First-principles data

We ran RPBE//rev-vdW-DF2 on *CH3CH → *CH2CH + *H over W(110) (remark: not checked against measurements) and found that its energy of reaction with all species adsorbed separately is -0.73 eV.
When the reaction HfNCl2* → HfCl2* + N* on Hf/N-terminated HfN(100) is calculated with r²SCAN+rVV10//rev-vdW-DF2 (remark: this method puts whole depositions too far uphill; the program warned about an electronic state), the energy of reaction with all species adsorbed separately is 2.31 eV.
We ran HSE06-D3(BJ)//r²SCAN+rVV10 on the reaction SiH2Cl2(g) → SiHCl2* + H* (dissociative adsorption) at neighbouring atoms of two dimers in one row (bare Ge and bare Ge) on adsorbate-free Si(001)-(2×1) (slab model with a 2.36 nm² lateral cell) (remark: not checked against measurements; a state with two lone dangling bonds may have a lower, spin-polarized form) and found that its reaction energy with the separated reactants as the zero of energy, to the product is -1.77 eV.
We ran r²SCAN+rVV10//rev-vdW-DF2 on the reaction COH(a) → CO(a) + H(a) on Al-terminated γ-TiAl(110) (remark: not checked against measurements; the slab's lower magnetic state isn't used) and found that its energy of reaction with all species adsorbed separately is -0.92 eV.
We ran r²SCAN+rVV10//rev-vdW-DF2 on the dissociation of SiBr2I2* into SiBrI2* and Br* on the Si-terminated TiSi(210) surface (lattice parameters b < c < a) (remark: not checked against measurements; an adsorbate has partly split) and found that its energy of reaction with all species adsorbed separately is -0.93 eV.
We ran ωB97M-V//r²SCAN+rVV10 on the reaction O-H* + MoO2Cl2 → O-MoOCl2(OH)* on hydroxylated monoclinic ZrO2(-111) with 4.5 bridging OH nm⁻² (1.33 nm² of surface per supercell) (remark: not checked against measurements) and found that its ΔE_rxn (separated reactants → adsorbed products) is -2.60 eV.
When the dissociation of adsorbed HCN into adsorbed CH and N on the Co/Si-terminated CoSi(100) surface is calculated with rev-vdW-DF2 (remark: not checked against measurements), the energy of reaction with all species adsorbed separately is 0.10 eV.
When the elementary step CCHCHC* + * → CHCHC* + C* on Ru(0001) is calculated with RPBE//rev-vdW-DF2 (remark: not checked against measurements), the energy of reaction with all species adsorbed separately is 0.34 eV.
We ran HSE06-D3(BJ)//r²SCAN+rVV10 on the reaction In(CH3)3(g) → In(CH3)2* + CH3* (dissociative adsorption; In(CH3)2 goes to the As atom and CH3 to the Al atom) at two bonded surface atoms (bare Al and bare As) on unpassivated clean AlAs(110) surface (slab model with a 1.36 nm² lateral cell) (remark: not checked against measurements) and found that its reaction energy with the separated reactants as the zero of energy, to the product is -2.32 eV.
We ran r²SCAN+rVV10//rev-vdW-DF2 on the reaction CH3CHC* → CH2CHC* + H* on Al-terminated RuAl(100) (remark: not checked against measurements) and found that its energy of reaction with all species adsorbed separately is 0.15 eV.
We ran RPBE//rev-vdW-DF2 on breakdown of CH2NH already adsorbed on molybdenum (321) into CH2* and NH* (remark: not checked against measurements) and found that its energy of reaction with all species adsorbed separately is -0.75 eV.
We ran optB88-vdW//rev-vdW-DF2 on the reaction cyclo[CH(SiH3)CHCHCHCH]* → (Cp)* + SiH3* on Sc/Si-terminated ScSi(010) (axes c < a < b) (remark: not checked against measurements; the program warned about an electronic state) and found that its energy of reaction with all species adsorbed separately is -0.87 eV.